Calculations on a Zn atom (neighbours O at 1.90, 1.92 and 1.93 Å; nearest metal Zn at 2.94 Å; 2.36 Å from the defect) at an O vacancy (charge +1; the missing O was bonded to 4 Zn; nearest metals Zn at 1.8 Å, Zn at 2.4 Å, Zn at 2.5 Å, Zn at 2.5 Å and Ga at 3.2 Å) in amorphous oxide of Ga and Zn in the atomic ratio 1:2 with HSE06 on r2SCAN geometries (remark: a learned potential made the glass; this form is never the stable one in HSE06) yield a s-projected atomic spin population (PAW sphere) of 0.009 electrons, an α minus β p-electron population in the atom's PAW sphere of 0.018 electrons and an on-site d spin population (PAW sphere) of 0.013 electrons.
Calculations on Os_Mo point defect in suspended monolayer 2H-MoS2 with r2SCAN+rVV10 (remark: such values missed their lab check) yield an acceptor ionization energy (0/-1) of 1.96 eV, a (0/-1) thermodynamic transition level below the conduction band edge of -0.19 eV and a vacuum-aligned ε(0/-1) of -4.20 eV.
Calculations on cleavage along the (111) plane of SZn (space group F-43m, no. 216) (cut between atomic planes 2.34 Å apart, with Zn outermost on one side and S on the other) with r²SCAN yield an unrelaxed E_sep (opening δ = 0.15 Å) of 0.081 J/m², an unrelaxed E_sep (opening δ = 0.3 Å) of 0.265 J/m², an unrelaxed E_sep (opening δ = 0.45 Å) of 0.498 J/m², an unrelaxed E_sep (opening δ = 0.6 Å) of 0.751 J/m², an unrelaxed E_sep (opening δ = 0.8 Å) of 1.087 J/m² and an unrelaxed E_sep (opening δ = 1.05 Å) of 1.480 J/m².
With r2SCAN + SOC + Boltzmann transport with a constant relaxation time, we obtain for Cd3Y (space group Cmcm, no. 63) (r2SCAN structure, axes c < a < b) (remark: the same calculation in r2SCAN missed its lab check on Hall coefficients for a constant mean free path; the mean Hall coefficient's sign depends on the scattering that is assumed) an ordinary RH (B ∥ a, B → 0, 295 K) of -1.49 ×10⁻¹⁰ m³/C, an initial slope dρ_H/dB of the ordinary Hall resistivity for B ∥ b at 295 K (negative if electron-like) of -1.35 ×10⁻¹⁰ m³/C, a 295 K low-field ordinary Hall coefficient (B along c, electrons negative, holes positive) of 0.263 ×10⁻¹⁰ m³/C and an orientationally averaged weak-field ordinary Hall coefficient at 295 K of -0.859 ×10⁻¹⁰ m³/C.
With r²SCAN, we obtain for the Σ53 (720)[001] symmetric tilt grain boundary in fcc Rh (remark: not checked against measurements) a work of separation per unit area of 3.91 J/m².
With r2SCAN+rVV10, we obtain for the 180° domain wall on (010) in polar orthorhombic (Pca21) Zr0.986Si0.014O2 (with the tetragonal pattern kept and the polar layers in register, one random arrangement of 216 sites) a single-domain lattice constant a of 5.268 Å, a lattice constant b (of a single domain) of 5.051 Å and a c (single domain) of 5.082 Å.
Calculations on the gas-phase dissociation NiBr(NH2) → NiBr + NH2 with r2SCAN-D4//ωB97X-D3(BJ) (remark: not checked against measurements) yield a bond dissociation energy at 0 K of 3.36 eV.
With transition-state theory on HSE06-D3(BJ)//r2SCAN+rVV10, we obtain for MoO2Cl2 adsorbed on a full inhibitor layer of hexamethyldisilazane (bound by SiMe3(NHSiMe3) + H* → SiC3H9* + SiC3H11N; 2.8 per nm²) on amorphous SiO2 surface with an OH density of 4.1 nm⁻² (1.45 nm² cell, gas at 10 Pa) (remark: not checked against measurements; one patch of a glass that a learned potential made; the slab has a lower form; with estimated vibrations) a lg θeq for molecular adsorption at 400 °C, with no reactions considered of -9.3.
With r²SCAN, we obtain for HfO2 (space group P21/c, no. 14) (baddeleyite structure, axes a < b < c, β = 100°, in tension along [010], other stresses relaxed) a transverse strain along [100] at 10.9% tensile strain of -4.2 %, a transverse strain along [100] at 11.2% tensile strain of -4.2 % and a transverse strain along [100] at 11.6% tensile strain of -4.2 %.
With harmonic transition-state theory on optB88-vdW//rev-vdW-DF2, we obtain for the reaction dmpd* → CH3C(CH2)CC(CH2)CH3* + H* on Ru(10-11) (dmpd: 2,4-dimethylpentadienyl) (remark: the same calculation in rev-vdW-DF2 missed its lab check on barriers) a lg(k_fwd/s⁻¹) at 200 °C of 10.7, a lg(k_fwd/s⁻¹) at 300 °C of 11.2, a lg(k_fwd/s⁻¹) at 400 °C of 11.5 and a 300 °C reverse rate constant per site at unit coverages, log10(k/s⁻¹) of 6.4.
With r²SCAN, we obtain for P on Si's site in β-Si3N4 (space group P63/m) (charge +1) a distance of the phosphorus atom from its nominal lattice position of 0.02 Å.
With HSE06 (partly with r2SCAN force constants) + T-matrix and Boltzmann transport, we obtain for Se on Ge's site in zinc-blende GeSi (space group F-43m) (ordered model, charge +1, 1 unpaired electron, no free-carrier scattering, 1e20 defects/cm³) (remark: the same calculation in r2SCAN missed its lab check on dopants that give free carriers; leaves out scattering by the defect's spin or reorientation; from a small supercell, whose images affect the defect strongly; the real, disordered material conducts heat much less well) a κ_lat at 300 K with the defects modeled as pure mass disorder of 131 W/mK and a lattice thermal conductivity at 300 K with defect scattering from force-constant changes only of 43.1 W/mK.
Calculations on one H2 molecule in non-crystalline Al2O3 (at one cell's lowest site, centred 2.56 Å from the nearest atom of the undisturbed glass, closest contact H to O 2.28 Å) with r2SCAN on r2SCAN+rVV10 geometries (remark: not checked against measurements; a learned potential made the glass) yield a binding energy of the dissolved species in the host (free gas as zero, negative if bound) of 0.20 eV.
With HSE06 on r2SCAN geometries, we obtain for an H atom (of a hydroxyl; nearest O at 0.975 and 2.05 Å; its O has Ga at 1.92 Å (which has 5 O), Zn at 2.03 Å (5 O), In at 2.35 Å (4 O)) at interstitial H (charge -1; as a hydroxyl; nearest metals Ga at 2.4 Å, Zn at 2.6 Å, Ga at 2.6 Å, Ga at 2.6 Å and In at 2.9 Å) in amorphous multicomponent oxide with In, Ga and Zn cations in a mole ratio of 2:1:1 (remark: such values missed their lab check, which had only other elements; a learned potential made the glass; the structure isn't a minimum in HSE06; metals trap two of the electrons, and in HSE06 such forms are almost never as stable as charge +1; includes a lasting rearrangement of the glass) a C_Q(²H) of 0.266 MHz and an electric field gradient asymmetry parameter of 0.05.
With HISS, we obtain for substitutional magnesium (Mg(Si)) in Si (net spin 3 μB at charge +1 and 2 μB at charge 0) (remark: the spin is unsure) a mass-weighted displacement ΔQ between charge states +1 and 0 of 1.35 amu^½ Å and a ΔR_max between charge states +1 and 0 of 0.13 Å.
With dielectric-dependent range-separated hybrid r2SCAN, we obtain for W_Hf in free-standing monolayer 1T-HfS2 (remark: such values missed their lab check) a (+2/+1) thermodynamic transition level above the valence band edge of 0.66 eV, a (+2/+1) thermodynamic transition level below the conduction band edge of 2.40 eV, a vacuum-aligned ε(+2/+1) of -6.84 eV, a (+1/0) thermodynamic transition level above the valence band edge of 1.19 eV, a donor ionization energy (+1/0) of 1.87 eV and a vacuum-aligned ε(+1/0) of -6.31 eV.
Calculations on isolated titanium atom on a free-standing hexagonal BN monolayer with a single nitrogen vacancy with RPBE on r2SCAN+rVV10 geometries (remark: the same calculation in r2SCAN+rVV10 missed its lab check) yield a penetration transition-state energy vs. free atom of -0.79 eV and a relative energy of the pass-through transition state (zero: adatom on pristine sheet) of -0.42 eV.
Calculations on the band of the rock of CH2 bonded to C and N (mixed with the rock of CH3 bonded to C; rock of CH3 bonded to N; the higher in wavenumber of 2 such; one mode per cell) at the reacting site after the step N-H* + Hf(NEtMe)4 → N-Hf(NEtMe)3* + HNEtMe on AlN(10-10) fully covered with Al–NH2 and N–H groups (one adsorbate per top-layer Al or N) (0.9 nm² cell) with GGA-PBEsol (remark: not checked against measurements; the product may have lower forms; rough, from few k-points) yield a per-cell infrared absorption intensity summed over x and y in the surface plane of 12 km/mol.
With transition-state theory on r2SCAN+rVV10, we obtain for the reaction Mo(NMe2)4 → C8H23MoN4* + H* (by C-H scission, on the surface's metal atoms; Mo(NMe2)4 = tetrakis(dimethylamido)molybdenum) at a full inhibitor layer of bis(dimethylamino)dimethylsilane (bound by SiMe2(NMe2)2 → SiC4H12N* + C2H6N*; 1.1 per nm²) on bare TiN(100) (1.78 nm² cell, gas at 10 Pa) (remark: not checked against measurements; its electronic state is in doubt; other bonds change too; with estimated vibrations) a common logarithm of the rate coefficient for the reverse process (per second) at 250 °C of 2.3.
Calculations on Ge (space group Fd-3m, no. 227) (under a constant hydrostatic tension of 2 GPa, in shear on (111) along [11-2], other stresses relaxed, stress and strain counted from the hydrostatic state) with r²SCAN yield a change in volume when sheared to 42% strain of -3.9 %.
With LDA, we obtain for polar orthorhombic (Pca21) Hf0.5Zr0.5O2 with Sr on 3.12% of the cation sites and compensating vacancies on 1.56% of the O sites ((001) film at -1% biaxial strain, one quasi-random Zr16Hf15SrO63 cell) (remark: not checked against measurements) an a-axis length of 5.155 Å, a b-axis lattice constant of 4.953 Å and a lattice constant c of 5.074 Å.
With ωB97M(2)//PBE0-D3(BJ), we obtain for the gas-phase reaction La(vinyl)3 → LaH(vinyl)2 + C2H2 (remark: not checked against measurements; the saddle lies below the separated products) an enthalpy of activation at 298 K (one step) of 151.3 kJ mol⁻¹.
With r²SCAN, we obtain for F-doped InGaZnO4 (R3m, 6.25% of O sites substituted, 3.1×10²¹ cm⁻³) (crystal with Ga and Zn in separate layers, periodic array of neutral dopants, site beside 1 Ga and 3 Zn, at the undoped r2SCAN lattice, site symmetry 3m, no spin-orbit coupling) (remark: not checked against measurements; another form is close in energy, and other methods may prefer it) a Fermi energy above the conduction band edge for jellium doping of the pure host to the same electron density of 1.997 eV.
With ωB97X-D3(BJ), we obtain for gaseous GeH2F⁺ (singlet, cation of: fluorogermyl radical) a harmonic vibrational wavenumber (mode 1 of 6, in increasing order) of 596 1/cm, a harmonic vibrational wavenumber (mode 2 of 6, in increasing order) of 699 1/cm, a harmonic vibrational wavenumber (mode 3 of 6, in increasing order) of 810 1/cm, a harmonic vibrational wavenumber (mode 4 of 6, in increasing order) of 844 1/cm, a harmonic vibrational wavenumber (mode 5 of 6, in increasing order) of 2257 1/cm and a harmonic vibrational wavenumber (mode 6 of 6, in increasing order) of 2319 1/cm.
With r2SCAN-D4/SMD//B3LYP-D4, we obtain for HBr-mediated Zr–O bond scission in the ZrO2 model cluster Zr(OH)3-OZr(OH)3 in water (3 further explicit waters, etchant at 1 mol/L, its parts already together, a path on which the metal first binds the new group) (remark: this method missed its lab check; the change with temperature is unreliable; the metal has fewer neighbors than in many solids, so may react far more easily than its film; the metal may hold too few waters; ωB97M-V's barriers on metals are below measured ones; forms with a further bridge, which can be much lower, were left out) a lg(k/s⁻¹) per bond from Eyring theory at 80 °C and c(preassociated etchant) = 1 mol/L of 6.0.
Calculations on the reaction producing Sc(OH)2(OOH)(H2O) plus Sc(OH)3(H2O) from Sc(OH)2(OSc(OH)2(H2O))(H2O) and H2O2 in aqueous medium (undissociated molecules at 1 mol/L in pure water, no explicit solvent) with ωB97M-V/SMD//B3LYP-D4 (remark: checked against only a few measurements) yield a reaction Gibbs energy ΔrG at 25 °C of 21.9 kJ mol⁻¹ and an electronic energy difference ΔEel (products minus reactants) of 30.1 kJ mol⁻¹.
With RPBE//rev-vdW-DF2, we obtain for Al(C2H5)3 adsorbed on Al-terminated RuAl(100) precovered with 4.7 C2H5 per nm² (1.07 nm² cell) (remark: the same calculation in rev-vdW-DF2 missed its lab check on clean surfaces; it binds differently on the clean surface) a change in E_ads with respect to the pristine surface (positive = less strongly bound) of 0.82 eV.
With ωB97M(2)//PBE0-D3(BJ), we obtain for the gas-phase reaction ZrCp(NMe2)3 → ZrCp(NMe2)2 + NMe2 (remark: not checked against measurements) a bond dissociation enthalpy, ΔH_298 of 354.0 kJ mol⁻¹.
Calculations on an ordered monolayer of the sulfonic acid C8H18O3S (R-SO3H → RSO3* + H*, R = octyl, H* on a surface anion) on bare (001) surface of the monoclinic polymorph of WO3 (1.84 molecules per nm², 1 per cell) with BEEF-vdW on rev-vdW-DF2 geometries (remark: not checked against measurements; protons moved, so the layer isn't quite the equation's product) yield a reaction energy per molecule relative to the uncoated surface and gas-phase molecules (negative = favorable) of -1.34 eV.
Calculations on a substitutional vanadium impurity at the indium site in InP (neutral, 2 unpaired electrons, 1e20 defects/cm³) with HSE06 (partly with r2SCAN force constants) + T-matrix and Boltzmann transport (remark: the same calculation in r2SCAN missed its lab check; leaves out scattering by the defect's spin or reorientation) yield a mean phonon-defect scattering rate τ⁻¹ at 0.5 THz from the mass perturbation VM alone of 0.014 ns⁻¹, a mean phonon-defect scattering rate τ⁻¹ at 1 THz from the mass perturbation VM alone of 0.26 ns⁻¹, a mean phonon-defect scattering rate τ⁻¹ at 1.5 THz from the mass perturbation VM alone of 1.8 ns⁻¹, a mean phonon-defect scattering rate τ⁻¹ at 2 THz from the mass perturbation VM alone of 10 ns⁻¹ and a mean phonon-defect scattering rate τ⁻¹ at 3 THz from the mass perturbation VM alone of 58 ns⁻¹.
With GGA-PBEsol, we obtain for a substitutional titanium impurity at the aluminum site (Ti(Al)) in Al2Cu (space group I4/mcm, no. 140) (remark: not checked against measurements) a formation energy above that of the most favorable Ti site, at the Cu-rich extreme where the formation energy of a native defect falls to zero of 0.00 eV, a formation energy above that of the most favorable Ti site, at the Al-rich extreme where the formation energy of a native defect falls to zero of 0.00 eV and a relative formation energy of Ti (most stable site = 0) at chemical potentials midway between the two limits of 0.00 eV.
Calculations on isopropoxodimethylaluminium adsorbed on bare W(110) (1.13 nm² cell, gas at 10 Pa) with transition-state theory on rev-vdW-DF2//r2SCAN+rVV10 (remark: this method missed its lab check on desorption) yield a lg θeq for molecular adsorption at 250 °C, with no reactions considered of 0.0.